formula & space group & functional & result \\
\hline
Ca2PbO4 & Pbam & r2SCAN shifted to the HSE06 gap & refractive index for 589 nm light polarised parallel to the a-axis 2.09; refractive index for 589 nm light polarised parallel to the b-axis 2.14; index of refraction along c at a wavelength of 589 nm 2.11 \\
CaICl & C2/m & r2SCAN+rVV10 & C$_{46}$ -2.6 GPa \\